Calculated properties

GaN, defect pair of an arsenic substitutional on nitrogen and a germanium substitutional on gallium / HSE06 / pairing energy (Fermi energy at the valence band edge, energy released on pairing) -0.26 eV / pairing energy (Fermi energy at mid-gap, energy released on pairing) 0.15 eV / pairing energy (Fermi energy at the conduction band edge, energy released on pairing) 0.15 eV / pairing energy (neutral pair from neutral constituents, energy released on pairing) 0.15 eV
orthorhombic Hf3O3N2 (Cmcm), chlorine substitutional on oxygen, frac. coords [0, 0.04, 0.12], Wyckoff symbol 8f / r²SCAN with HSE06 band edges / free-to-bound emission linewidth at 300 K (hole capture in charge state 0) 0.60 eV
cubic Zr3HfO (Pm-3m), (111) surface plane, terminated by half a layer of O, with HfZr3 beneath / r2SCAN / E_vac − EF 4.2 eV
rhombohedral Cr2Te2Se (R-3m) / r²SCAN+rVV10 / E_exf 20.6 meV/Å² / E_exf 52 meV per atom / monolayer ionization energy 5.16 eV